Simulation summary

## gas-phase reaction B(OEt)3 → B(OH)(OEt)2 + C2H4
r²SCAN-D4//PBE0-D3(BJ) results
remark: not checked against measurements
ΔH<sub>rxn</sub> at 298 K: 63.9 kJ/mol

## gas-phase abstraction reaction of H atoms with Zn(C<sub>2</sub>H<sub>5</sub>)<sub>2</sub> to give Zn(CH<sub>3</sub>CH)(C<sub>2</sub>H<sub>5</sub>) and H<sub>2</sub>
CCSD(T)//ωB97X-D3(BJ) results
Δ<sub>r</sub>H(298 K): -35.8 kJ/mol

## Ge(111) surface with each topmost Ge atom bonded to one H atom, etch step (*Ge)3GeH + HF(g) + NH3(g) → (*Ge)3GeF + H2(g) + NH3(g) (HF replacing H, with NH3 as the proton's relay), 1.25 nm² cell
r²SCAN+rVV10 results
ZPE(TS) − ZPE(adsorbed reactant): -0.07 eV
ZPE correction to E<sub>TS</sub> (referenced to the separated reactants): 0.08 eV
zero-point energy correction to the co-adsorption energy of the two reactant molecules: 0.15 eV
change in zero-point energy from isolated reactants to isolated products: -0.12 eV

## ZrO<sub>2</sub> (polar orthorhombic Pca2₁) doped with Y on 6.25% of the cation sublattice and charge-balanced by vacancies on 1.56% of O sites, (001) film at -1% biaxial strain, one quasi-random Zr30Y2O63 cell, single domain, axis 1 the long one and 3 along the polarization as counted from fluorite
r²SCAN+rVV10 results
remark: not checked against measurements
elastic tensor component C<sub>11</sub>: 392 GPa
elastic tensor component C<sub>22</sub>: 379 GPa
elastic tensor component C<sub>33</sub>: 385 GPa
elastic tensor component C<sub>23</sub>: 134 GPa
elastic tensor component C<sub>13</sub>: 126 GPa
elastic tensor component C<sub>12</sub>: 171 GPa

## the reaction CN* → C* + N* on Rh(211)
harmonic transition-state theory on RPBE//rev-vdW-DF2 results
log10 of the rate constant of the forward reaction in s⁻¹ at 200 °C: -3.5
log10 of the rate constant of the forward reaction in s⁻¹ at 300 °C: -0.7
log10 of the rate constant of the forward reaction in s⁻¹ at 400 °C: 1.4
log10 k<sub>b</sub> (s⁻¹ per site, unit coverages) at 300 °C: -0.8

## monoclinic hafnium oxide, H<sub>i</sub>-H<sub>i</sub>, charge -1, spin 1/2, about Ci symmetry, nucleus: Hf with 7 O at 2.05 to 2.25 Å, 4.62 Å from the atom with the most spin, mean of 2 alike
r²SCAN on HSE06 geometries results
remark: this charge is never the stable one
Voronoi atomic spin population ρ: 0.007 electrons

## gas-phase reaction WOI2 → WOI + I
rev-vdW-DF2//PBE0-D3(BJ) results
remark: not checked against measurements
Δ<sub>r</sub>H(298 K): 327.6 kJ/mol

## ZrAl (space group Cmcm), anti-site disordering, long-range order parameter 0.75, where 1 is ordered and 0 random
PBEsol results
remark: a cell changed shape, which a film might not allow
root-mean-square displacement of atoms from their ideal lattice positions: 0.21 angstrom
largest principal strain against the perfect crystal at equal volume (in any cell, uncertain by up to 2 points): 4.5 %

## amorphous InGaZnO<sub>4</sub> with an amorphous HfO<sub>2</sub> overlayer, O atom (bonded to 2 Zn at 1.87 to 1.96 Å and 1 In at 2.07 Å; 1.7 Å from the defect's centre; at the interface) at interstitial H (charge +1; 1.7 Å into the amorphous HfO2 from the interface) in a stack
PBEsol ΔSCF on HSE06 geometries results
remark: atoms' shifts narrowly missed their lab check; one small model of the interface
O 1s CLS vs. the same atom with the defect absent: 0.49 eV
initial-state O 1s binding energy shift relative to the same atom in the defect-free structure: 0.52 eV
O 1s chemical shift due to final-state effects, relative to the same atom in the defect-free system: -0.03 eV

## elementary step CH<sub>3</sub>CH<sub>2</sub>CH<sub>2</sub>C* + * → CH<sub>2</sub>CH<sub>2</sub>CH<sub>2</sub>C* + H* on Ir(111)
rev-vdW-DF2 results
remark: not checked against measurements
reaction energy for separately adsorbed reactants and products: -0.06 eV

## the gas-phase dissociation Mo(C2H4)(CO)5⁺ → Mo(CO)5 + C2H4⁺
ωB97M-V//ωB97X-D3(BJ) results
remark: not checked against measurements; far from the other functionals
reaction energy for dissociation at 0 K: 3.96 eV

## L10 titanium aluminide, averaged over orientations, single crystal with fully diffuse surfaces
r²SCAN + a Boltzmann size-effect model results
remark: not checked against measurements; its bulk resistivity comes from a calculation that missed its lab check
square-wire resistivity at 295 K and 5 nm linewidth: 36.5 uOhm cm
square-wire resistivity at 295 K and 10 nm linewidth: 26.8 uOhm cm
square-wire resistivity at 295 K and 20 nm linewidth: 21.9 uOhm cm
square-wire resistivity at 295 K and 50 nm linewidth: 19.1 uOhm cm